compound & system & method & remark & ¹¹⁵In NMR quadrupolar coupling parameter C_Q [MHz] & quadrupolar asymmetry \\
\hline
amorphous InGaZnO$_{4}$ cooled from the melt at 3 K/ps & In atom (neighbours O at 2.16, 2.23, 2.26, 2.27 and 2.29 Å; H at 1.80 Å; nearest metal Ga at 3.17 Å; 1.8 Å from the defect) at an O vacancy holding one H (charge -1; as H on metal; the missing O was bonded to 3 In; nearest metals In at 1.6 Å, In at 2.1 Å, In at 2.2 Å, Ga at 2.9 Å and Ga at 3.5 Å) & DFT (r2SCAN) & such values missed their lab check, which had only other elements; a learned potential made the glass; metals trap two of the electrons, and in HSE06 such forms are almost never as stable as charge +1; the sign means little, as η is near 1 & -169 & 0.97 \\